barium bismuth oxide (BaBiO3) (R3, rhombohedral), Bi-site Sn (site 2 of 2), site fraction 1/8 by SevenNet-l3i5 (machine-learned potential) → substitution energy E_sub -1.6 eV
ScAlV2O8 (I-4m2, tetragonal) by TM → V/N 11 Å3/atom
Na2AgTl3S6 (C2/m, monoclinic) by DFT-HSE06 → V/N 22 Å3/atom
Hf5ZrFeSn2 (Amm2) by DFT-HSE06 → E_f -0.2 eV per atom
Y2TeSe (P4mm, tetragonal) by r2SCAN+SOC → electronic density of states near the Fermi level (within about 0.4 eV) 0.483 states/eV per atom
TiCu7Al5 (C2, monoclinic), Al-site Zn (next to 6 Cu), site fraction 1/10 by DFT-PBEsol → electronic density of states near the Fermi level (within about 0.4 eV) 0.387 states/eV per atom
NbWS3Te (Pm, monoclinic), neutral W-site vacancy, 36-atom cell, chemical potentials of the pure elements by mBEEF (remark: doubtful: it includes the strain energy of another functional's geometry) → defect formation energy 3.9 eV
W2S3Te (P2/m, monoclinic), neutral Te on the W site (next to 5 S and 1 Te), cell size N_atoms = 24 by DD-r2SCANH (remark: doubtful) → calculated energy gap between occupied and unoccupied states 0.000 eV, total spin moment ms of the cell 0.500 μB, maximum site-projected spin moment 0.118 μB
Ir2NiO6 (P4_2/mnm, tetragonal), (100) surface, t_film = 4.4 Å by DFT (LDA) (remark: doubtful) → E_vac − EF 6.4 eV
Cr2B (I4/mcm), (101) surface, 9.8 Å film by DFT-r2SCAN → E_vac − EF 4.3 eV; vs experiment: Cr2B (phase not stated): work function 2.46 eV (thermionic emission)
YCu3Ga2 (Cmmm, orthorhombic), neutral Y-site vacancy, cell size N_atoms = 36 by DFT-r2SCAN → electronic density of states near the Fermi level (within about 0.4 eV) 0.373 states/eV per atom
Ag2HgSnS2Se2 (Fmm2, orthorhombic) by DFT-PBEsol → E_f -0.2 eV per atom
Cu2Ta3NbSb6 (Fmm2, orthorhombic) by DFT-PBEsol → electronic density of states near the Fermi level (within about 0.4 eV) 0.532 states/eV per atom, alloy formation enthalpy from the P-4m2 parent compounds CuNb2Sb3 and CuTa2Sb3 -0.868 meV per atom
Be2SnSiAs4 (I-4, tetragonal) by MS1 → harmonic mean of the directional hole effective masses 0.212 m_e
Rh4Cu (I4/m, tetragonal), (110) surface, t_film = 12.6 Å by WC (remark: doubtful: it includes the strain energy of another functional's geometry) → γ_surf 2.8 J/m2
Mg2ZrRh (F-43m, cubic), Mg-site Cd (next to 4 Mg and 4 Zr), site fraction 1/16 by DFT-HSE06 → electronic density of states near the Fermi level (within about 0.4 eV) 0.699 states/eV per atom
CrGaAl2 (I4/mmm), neutral Ga-on-Cr antisite, 32-atom cell by DFT-r2SCAN → electronic density of states near the Fermi level (within about 0.4 eV) 0.318 states/eV per atom, spin polarization near EF 3.56 %, total spin moment ms of the cell 3.53 μB, maximum site-projected spin moment 2.864 μB
Ti5Ta2Nb (Fmm2, orthorhombic), neutral Ti-site vacancy (site 1 of 3), cell size N_atoms = 32 by DFT-r2SCAN → electronic density of states near the Fermi level (within about 0.4 eV) 1.354 states/eV per atom
TaNbMoMn (P4mm), Fe substituting for Mn, 1 in 8 by DFT-r2SCAN → substitution energy E_sub 0.3 eV
YAgAl4Ge2 (R-3m), (10-10) surface, 6.1 Å film by DFT (LDA) → electronic density of states near the Fermi level (within about 0.2 eV) 0.447 states/eV per atom
RhPd3 (I4/mmm, tetragonal) by DFT-r2SCAN → net spin moment 0.6 Bohr magnetons per atom
Ta2NbRu3 (P4/mmm, tetragonal), (110) surface, t_film = 6.4 Å by DFT-PBEsol (remark: doubtful) → electronic density of states near the Fermi level (within about 0.2 eV) 0.750 states/eV per atom
Cd2Hg3Zn3S8 (P-4, tetragonal), Zn-site Bi (site 1 of 2), site fraction 1/6 by DFT-HSE06 → calculated largest spacing between adjacent energy levels near the Fermi level 1.349 eV, calculated energy gap between occupied and unoccupied states 0.000 eV
ZnTe (P63mc), (10-10) surface, 7.4 Å film by HSE06@PBE → conduction band minimum below the vacuum level 3.4 eV; vs experiment: ZnTe (zincblende, F-43m): electron affinity 3.53 eV (300 K)